formula	system	method	ionisation energy [eV]
ferroelectric orthorhombic hafnium oxide	(100)-oriented surface, 5.2 Å thick film	AM05	7.23